Computed values

When the initial uptake of (1-ethyl-1,4-cyclohexadiene)(ethylbenzene)ruthenium with no inhibitor on H-passivated Si(100)-2×1 surface (one H per dimer atom) relative to amorphous SiO2 with 4.1 OH groups per nm² (precursor at 10 Pa) is calculated with transition-state theory on optB88-vdW//r²SCAN+rVV10 (no better than guessing on published processes) (remark: r2SCAN+rVV10 missed its lab check on sticking probabilities; first steps on ideal surfaces, not a film's selectivity; one patch of a glass that a learned potential made; the reference surface relaxed to a lower form; the slab has a lower form; this approach missed its lab check on selectivity; uptake on H-terminated Si is rough; uptake on SiO2 is rough), the log10 of the uptake rate on H-terminated Si over that on SiO2 (150 °C) is -2.2.